Simulation summary

With r2SCAN meta-GGA, we obtain for a freestanding 0.81-nm-diameter nanowire oriented along the [100] direction of ZrAl<sub>3</sub> (space group I4/mmm) (Strukturbericht D0₂₃, 12 atoms per translational repeat, stoichiometry Al<sub>9</sub>Zr<sub>3</sub>) a broken-bond fraction of the ideal bulk-truncated structure (bulk bonds ≤ 3.4 Å) of 36 % and a proportion of under-coordinated atoms in the unrelaxed, as-cut geometry of 100 %. Calculations on Zn_i near the a-HfO<sub>2</sub>/a-InGaZn<sub>4</sub>O<sub>7</sub> interface (1.0 Å into the amorphous InGaZn4O7 from interface 2, bonded to 4 O at charge +2) with r2SCAN meta-GGA (remark: one site in one model; shallow levels aren't counted; includes a wider rearrangement of the stack; the defect moves or rebonds away from this site) yield a most stable charge state over the full E<sub>F</sub> range of the a-InGaZn<sub>4</sub>O<sub>7</sub> bandgap of 2 e.